First-principles data

## Mg3Zn3SiO8 in C2/m
SevenNet-l3i5 (machine-learned potential) results
lowest optical phonon at the zone centre (negative if imaginary): 73.64 cm⁻¹

## InGeTe$_2$ in R$\bar{3}$m
HSE06 results
lowest optical phonon at the zone centre (negative if imaginary): 38.51 cm⁻¹

## Pb$_2$SeTe in Pmm2, +0.8% uniaxial deformation along [010]
HISS results
lowest optical phonon at the zone centre (negative if imaginary): -52.84 cm⁻¹

## Sr2CuO3 in Immm, +1.2% biaxial strain in the (001) plane
HSE12 results
lowest optical phonon at the zone centre (negative if imaginary): 117.2 cm⁻¹

## intermetallic HfNbRuZn in I4/mmm
HSE06 results
lowest optical phonon at the zone centre (negative if imaginary): 97.83 cm⁻¹

## Pt4InGa3Ge4 in P-43m
r²SCAN results
lowest optical phonon at the zone centre (negative if imaginary): 68.06 cm⁻¹

## magnesium telluride (MgTe) in R3m, under an applied pressure of 0.5 GPa
r²SCAN results
lowest optical phonon at the zone centre (negative if imaginary): 36.81 cm⁻¹
mean lattice thermal conductivity at 300 K: 12.97 W/(m K)
lattice thermal conductivity across the c axis at 300 K: 12.95 W/(m K)
lattice thermal conductivity along the c axis at 300 K: 13.01 W/(m K)
mean lattice thermal conductivity at 300 K with a single isotope of each element: 13.61 W/(m K)

## chromium gallium boride Cr$_2$GaB in P6$_3$/mmc
GGA-PBEsol results
lowest optical phonon at the zone centre (negative if imaginary): 106.3 cm⁻¹

## intermetallic Ba$_2$AuCu in R3m, -1.2% uniaxial deformation along [1$\bar{1}$00]
r²SCAN results
lowest optical phonon at the zone centre (negative if imaginary): 45.49 cm⁻¹

## LaCoAl6 in P4/mmm
GGA-PBEsol results
lowest optical phonon at the zone centre (negative if imaginary): 86.53 cm⁻¹
resistivity from phonons at 300 K (in the basal plane): 16.10 μΩ cm
resistivity from phonons at 300 K (along c): 28.70 μΩ cm
electron-phonon coupling constant λ: 0.301
electrons' mean free path at 300 K: 9.290 nm

## Al$_4$In$_2$P$_3$As$_3$ in P3m1, (0001) in-plane biaxial strain of -1%
PET-OMAD-S (machine-learned potential) results
lowest optical phonon at the zone centre (negative if imaginary): 32.42 cm⁻¹

## Al$_4$N$_3$P in Pmm2
HSEsol results
lowest optical phonon at the zone centre (negative if imaginary): 171.7 cm⁻¹

## gold(I) iodide (AuI) in P$\bar{3}$m1
rVV10 results
lowest optical phonon at the zone centre (negative if imaginary): -45.26 cm⁻¹

## ZnAu$_2$SiTe$_4$ in I$\bar{4}$, in the Ag$_2$ZnSiTe$_4$ lattice
GGA-PBEsol results
lowest optical phonon at the zone centre (negative if imaginary): 21.97 cm⁻¹

## MoTaSi$_2$C$_4$ in P3m1, under an applied pressure of 4 GPa
GGA-PBEsol results
lowest optical phonon at the zone centre (negative if imaginary): 60.73 cm⁻¹

## PbSi$_4$C in Imm2, -2.4% uniaxial deformation along [010]
r²SCAN results
lowest optical phonon at the zone centre (negative if imaginary): 72.93 cm⁻¹

## CdCu$_2$SiSeTe$_3$ in Cm
r²SCAN results
lowest optical phonon at the zone centre (negative if imaginary): 45.14 cm⁻¹

## Rb2ThAu2Te4 in C2/m, on the lattice of K2ThAu2Te4
r²SCAN results
lowest optical phonon at the zone centre (negative if imaginary): 19.25 cm⁻¹

## Zr2AsP in R3m
GGA-PBEsol results
lowest optical phonon at the zone centre (negative if imaginary): 172.4 cm⁻¹

## Cu$_2$CdSiS$_4$ in Pmn2$_1$, in the MnCu$_2$SiS$_4$ lattice
GGA-PBEsol results
lowest optical phonon at the zone centre (negative if imaginary): 43.12 cm⁻¹

## B$_5$P$_4$Sb in Imm2
PET-OMAD-S (machine-learned potential) results
lowest optical phonon at the zone centre (negative if imaginary): 129.3 cm⁻¹

## intermetallic Ta$_2$Co in I4/mcm, (001) in-plane biaxial strain of -1%
GGA-PBEsol results
lowest optical phonon at the zone centre (negative if imaginary): 107.0 cm⁻¹

## cesium rubidium silver sulfide CsRbAg$_2$S$_2$ in P4mm
r²SCAN results
lowest optical phonon at the zone centre (negative if imaginary): 44.78 cm⁻¹

## LuTaC2 in R-3m
GGA-PBEsol results
lowest optical phonon at the zone centre (negative if imaginary): 127.2 cm⁻¹
resistivity from phonons at 300 K (in the basal plane): 22.25 μΩ cm
resistivity from phonons at 300 K (along c): 18.38 μΩ cm
electron-phonon coupling constant λ: 0.232
electrons' mean free path at 300 K: 14.36 nm